* monoclinic hafnia, Sn<sub>Hf</sub> defect, M<sub>tot</sub> = 0 μ_B at q = 0, M<sub>tot</sub> = 1 μ_B at q = -1: DFT (r2SCAN) (remark: one charge is never the lowest (negative U); from an extrapolated curve; such values missed their lab check) Franck–Condon relaxation energy in charge state -1 after a vertical transition from charge state 0 0.90 eV, Huang–Rhys factor on the q = -1 potential energy surface, starting from the q = 0 structure 19